Computed values

Within scalar-relativistic LDA, a two-atom system of uncharged Li and Br in free space (lowest electronic state found, head-on collision, vs. center-of-mass energy) (remark: not checked against measurements) is found to have a distance of closest approach (at 1000 eV) of 0.2845 Å and a distance of closest approach (at 3000 eV) of 0.1677 Å. Within scalar-relativistic Hartree-Fock, a two-atom system of uncharged Na and Ge in free space (lowest electronic state found, head-on collision, vs. center-of-mass energy) (remark: not checked against measurements) is found to have a distance of closest approach (at 1 eV) of 2.022 Å, a distance of closest approach (at 3 eV) of 1.817 Å, a distance of closest approach (at 10 eV) of 1.476 Å, a distance of closest approach (at 30 eV) of 1.156 Å, a distance of closest approach (at 100 eV) of 0.884 Å and a distance of closest approach (at 300 eV) of 0.667 Å. Within scalar-relativistic CCSD(T), a two-atom system of uncharged He and V in free space (lowest electronic state found, head-on collision, vs. center-of-mass energy) (remark: not checked against measurements) is found to have a distance of closest approach (at 1 eV) of 1.619 Å, a distance of closest approach (at 3 eV) of 1.319 Å, a distance of closest approach (at 10 eV) of 1.054 Å, a distance of closest approach (at 30 eV) of 0.807 Å, a distance of closest approach (at 100 eV) of 0.545 Å and a distance of closest approach (at 300 eV) of 0.3662 Å. Within scalar-relativistic MP2, a two-atom system of uncharged Y and Hf in free space (lowest electronic state found, head-on collision, vs. center-of-mass energy) (remark: not checked against measurements) is found to have a distance of closest approach (at 300 eV) of 0.932 Å, a distance of closest approach (at 1000 eV) of 0.692 Å and a distance of closest approach (at 3000 eV) of 0.512 Å.